When Ge3Sc (Cmcm) is calculated with r2SCAN meta-GGA, the Drude plasma energy is 5.4 eV, the rms Fermi velocity √⟨v_F²⟩ is 0.81 ×10⁶ m/s, the N_↑(EF) + N_↓(EF) is 0.31 per eV per atom, the electron–phonon coupling constant λ is 0.47, the λtr is 0.54 and the λtr-weighted median phonon energy is 16 meV.
We ran r2SCAN meta-GGA on NiP (Cmc21) and found that its Drude plasma energy is 2.7 eV, its rms Fermi velocity √⟨v_F²⟩ is 0.32 ×10⁶ m/s, its ω_log is 21 meV, its root-mean-square phonon energy ħω_2 weighted by electron–phonon coupling is 26 meV, its Eliashberg function moment 2∫ω α²F(ω) dω is 190 meV² and its energy below which phonons contribute 50% of the EPC constant λ is 20 meV.
When HgZr3 (Pm-3n) is calculated with PBEsol+SOC, the Drude plasma energy is 3.6 eV, the rms Fermi velocity √⟨v_F²⟩ is 0.39 ×10⁶ m/s, the N_↑(EF) + N_↓(EF) is 0.67 per eV per atom, the electron–phonon coupling constant λ is 0.29, the λtr is 0.28 and the λtr-weighted median phonon energy is 17 meV.
When AlAsHf4 (I422) is calculated with PBEsol+SOC, the Drude plasma energy is 2.8 eV, the rms Fermi velocity √⟨v_F²⟩ is 0.41 ×10⁶ m/s, the N_↑(EF) + N_↓(EF) is 0.34 per eV per atom, the electron–phonon coupling constant λ is 0.22, the λtr is 0.22 and the λtr-weighted median phonon energy is 13 meV.